Calculated properties

| Crystal | System | Theory | Remark | Net s spin on the atom (in its PAW sphere) [electrons] | Net p spin on the atom (in its PAW sphere) [electrons] |
|---|---|---|---|---|---|
| amorphous indium gallium oxide with an atomic In:Ga ratio of 1:2 | O atom (neighbours Ga at 1.86 Å (which has 4 O), Ga at 1.91 Å (4 O), Ga at 2.04 Å (4 O); 2.67 Å from the defect) at an O vacancy holding one H (charge 0; as H on metal; the missing O was bonded to 2 In and 1 Ga; nearest metals In at 1.8 Å, Ga at 1.9 Å, In at 2.4 Å, Ga at 3.2 Å and Ga at 3.3 Å) | DFT-r2SCAN | a learned potential made the glass; it may ionize in a larger cell; this form is never the stable one in HSE06 | 0.006 | 0.033 |
| low-density a-InGaZnO4 (ρ = 5.24 g/cm³) | O atom (neighbours In at 2.12 Å (which has 4 O), In at 2.20 Å (5 O), Ga at 2.21 Å (4 O), In at 2.44 Å (5 O); 3.09 Å from the defect) at an O vacancy (charge +1; the missing O was bonded to 2 Ga and 1 Zn; nearest metals Ga at 1.8 Å, Zn at 2.1 Å, Ga at 2.5 Å, In at 3.4 Å and In at 3.7 Å) | HSE06 on r²SCAN geometries | a learned potential made the glass; this form is never the stable one in HSE06 | 0.008 | 0.064 |
| amorphous InGaZnO_x (In/Ga/Zn molar ratio 1/3/6) | O atom (neighbours Zn at 1.89 Å (which has 2 O), Zn at 1.97 Å (4 O), Zn at 1.99 Å (4 O), Zn at 2.03 Å (4 O); 3.07 Å from the defect) at an O vacancy holding one H (charge 0; as H on metal; the missing O was bonded to 1 Ga and 3 Zn; nearest metals Zn at 1.8 Å, Ga at 1.9 Å, Zn at 2.2 Å, Zn at 2.7 Å and Zn at 3.5 Å) | LAK on r²SCAN geometries | a learned potential made the glass; it may ionize in a larger cell; this form is never the stable one in HSE06 | 0.006 | 0.053 |
| amorphous gallium zinc oxide with an atomic Ga:Zn ratio of 2:1 | O atom (neighbours Ga at 1.85 Å (which has 4 O), Ga at 1.89 Å (4 O), Ga at 1.89 Å (3 O); 3.06 Å from the defect) at an O vacancy holding one H (charge 0; as H on metal; the missing O was bonded to 3 Ga; nearest metals Ga at 1.6 Å, Ga at 2.1 Å, Ga at 2.1 Å, Zn at 3.4 Å and Ga at 3.5 Å) | DFT-r2SCAN | a learned potential made the glass; this form is never the stable one in HSE06 | 0.008 | 0.042 |